Task: estimate the optB88-vdW result for Ni3 Pt2 Ru1 Si6 [P4mm, #99].
Answer: ΔE_f -0.39 eV/atom

Q: What does LDA give for Cl6 Cs2 Li1 Sb1 [P4/mmm, #123]?
A: The ΔE_f is -1.71 eV/atom.

Task: estimate the AM05 result for zinc-blende SiGe.
Answer: ΔE_f 0.03 eV/atom

Task: estimate the WC result for Ba1 Ge1 Ni2 Sn1 [I4mm, #107] (remark: doubtful: it includes the strain energy of another functional's geometry).
Answer: ΔE_f -0.43 eV/atom

Task: estimate the MACE-MPA-0+D3(BJ) (machine-learned potential) result for Bi1 K1 O6 Ti2 [I-42m, #121].
Answer: ΔE_f -2.61 eV/atom

Q: What does vdW-DF-C09 give for a sheet of GeBi2Te4?
A: The ΔE_f is -0.14 eV/atom.

Q: What does PET-OMat-S (machine-learned potential) give for Sc6Y2CN [Fm-3m]?
A: The ΔE_f is -0.33 eV/atom.

Q: What does PBE give for As2 Co1 Ir1 Sr1 [P3221, #154]?
A: The ΔE_f is -0.60 eV/atom.

Task: estimate the PBE result for SrAu5 [P6/mmm].
Answer: ΔE_f -0.46 eV/atom

Q: What does r2SCAN give for Pb2SSe [R-3m]?
A: The ΔE_f is -0.68 eV/atom.

Q: What does PBE give for Ba2ScNbO6 [P4/mmm]?
A: The ΔE_f is -3.07 eV/atom.

Task: estimate the PBE+D3 result for Bi1 P1 Zn3 [Pmm2, #25] (remark: doubtful: it includes the strain energy of another functional's geometry).
Answer: ΔE_f 0.07 eV/atom

Task: estimate the MACE-MPA-0 (machine-learned potential) result for S2 Se1 Te2 Zn5 [R3m, #160].
Answer: ΔE_f -0.61 eV/atom

Q: What does PBEsol give for layered perovskite Li2SrTa2O7 [I4/mmm, #139] (remark: doubtful: it includes the strain energy of another functional's geometry)?
A: The ΔE_f is -2.89 eV/atom.

Q: What does r2SCAN+rVV10 give for Mg1 S2 Sr1 [P4/mmm, #123]?
A: The ΔE_f is -1.92 eV/atom.

Q: What does LDA give for Al1 B2 Ga1 N4 [P-6m2, #187] (remark: doubtful: it includes the strain energy of another functional's geometry)?
A: The ΔE_f is -0.43 eV/atom.

Task: estimate the PBE+D3 result for ZnGeN2 [P3m1] (remark: doubtful: it includes the strain energy of another functional's geometry).
Answer: ΔE_f -0.20 eV/atom

Task: estimate the PBE+D3(BJ) result for Hg5 S3 Se2 [R3m, #160] (remark: doubtful: it includes the strain energy of another functional's geometry).
Answer: ΔE_f -0.16 eV/atom

Task: estimate the LDA result for S5 Se3 W4 [Pm, #6] (remark: doubtful: it includes the strain energy of another functional's geometry).
Answer: ΔE_f -0.87 eV/atom

Task: estimate the PBEsol result for La2Au2MgSn [P3m1] (remark: doubtful: it includes the strain energy of another functional's geometry).
Answer: ΔE_f -0.67 eV/atom

Task: estimate the r2SCAN result for C2 N3 Ta5 [R-3m, #166].
Answer: ΔE_f -0.92 eV/atom

Q: What does PBE give for O3 Pb1 Zr1 [Amm2, #38]?
A: The ΔE_f is -2.48 eV/atom.

Q: What does PBEsol give for B1 In1 N4 Sc2 [P2/m, #10]?
A: The ΔE_f is -0.92 eV/atom.

When CsReO4 (Pnma) is measured, the formation enthalpy is -1076 kJ/mol (298 K).
Task: estimate the MACE-MPA-0+D3(BJ) (machine-learned potential) result for tetragonal CsReO4 [I41/amd, #141].
Answer: ΔE_f -2.06 eV/atom